DFT results

- a-Ga0.35Sn0.35In0.3O1.675: r2SCAN (remark: a learned potential made the glass) static relative permittivity 13.1
- a-Al2O3-SiO2-La2O3-Na2O (23.8 mol% Al2O3, 17.5 mol% La2O3 and 17.5 mol% Na2O, balance SiO2): r²SCAN+rVV10 (remark: a learned potential made the glass) density (d) 3.685 g/cm^3, elastic modulus 74.9 GPa, mean coordination of the cations 5.01, bond length averaged over all bonds 2.115 Å, ΔE_form -3.15 eV per atom
- amorphous ZrO2/Nb2O5-doped HfO2 (14.9 mol% ZrO2 and 6.4 mol% Nb2O5): r²SCAN+rVV10 (remark: a learned potential made the glass) density (d) 8.175 g/cm^3, elastic modulus 129 GPa, mean coordination of the cations 6.37, bond length averaged over all bonds 2.095 Å, ΔE_form -3.59 eV per atom
- amorphous Hf49Sc22Y18Zr11 oxide: r²SCAN+rVV10 (remark: a learned potential made the glass) density (d) 7.199 g/cm^3, elastic modulus 141 GPa, mean coordination of the cations 6.36, bond length averaged over all bonds 2.150 Å, ΔE_form -3.78 eV per atom
- a-Hf0.55Y0.45O1.04N0.49: r²SCAN with HSE06's shift (remark: a learned potential made the glass) calculated Tauc band gap 3.70 eV, optical constant n at 633 nm 2.245
- a-In2O3-GeO2-MgO-Al2O3 (33.8 mol% GeO2, 19.1 mol% MgO and 4.4 mol% Al2O3, balance In2O3): r²SCAN with HSE06's shift (remark: a learned potential made the glass) optical constant n at 633 nm 1.959
- a-Ge37Se30As28Te5: r²SCAN with HSE06's shift (remark: a learned potential made the glass; this method failed a lab check: Tauc gap, between like materials) calculated Tauc band gap 0.735 eV
- a-SnO2-ZnO-MgO (27 mol% ZnO and 16 mol% MgO, balance SnO2): r²SCAN+rVV10 (remark: a learned potential made the glass) density (d) 5.934 g/cm^3, elastic modulus 118 GPa, mean coordination of the cations 5.34, bond length averaged over all bonds 2.050 Å, ΔE_form -1.87 eV per atom
- a-Ge38Te35Sb27: r²SCAN with HSE06's shift (remark: a learned potential made the glass; this method failed a lab check: Tauc gap, between like materials) calculated Tauc band gap 0.290 eV
- a-S56Ge44: r²SCAN with HSE06's shift (remark: a learned potential made the glass) optical constant n at 1550 nm 2.642
- a-SiO2-B2O3-BaO (24.2 mol% B2O3 and 13.7 mol% BaO, balance SiO2): r²SCAN with HSE06's shift (remark: a learned potential made the glass) calculated Tauc band gap 6.80 eV, optical constant n at 633 nm 1.519
- a-SiO2-SrO (40 mol% SrO, balance SiO2): r²SCAN with HSE06's shift (remark: a learned potential made the glass) calculated Tauc band gap 6.16 eV, optical constant n at 633 nm 1.616
- a-In2O3-SnO2-HfO2-ZnO (28.2 mol% In2O3, 28.2 mol% HfO2 and 6.4 mol% ZnO, balance SnO2): r2SCAN (remark: a learned potential made the glass) static relative permittivity 15.9
- amorphous HfO2-doped La2O3 (19.8 mol% HfO2): r2SCAN (remark: a learned potential made the glass) static relative permittivity 26.2
- Co65Nb20Hf10Si5 metallic glass: r2SCAN (remark: a learned potential made the glass) density (d) 9.595 g/cm^3, mean number of nearest neighbours 12.4, bond length averaged over all bonds 2.658 Å, ΔE_form -0.0484 eV per atom
- a-TiO2-Ta2O5-Nb2O5-TeO2 (23.8 mol% TeO2, 14.9 mol% Ta2O5 and 4.2 mol% Nb2O5, balance TiO2): r²SCAN with HSE06's shift (remark: a learned potential made the glass) calculated Tauc band gap 3.90 eV, optical constant n at 633 nm 2.275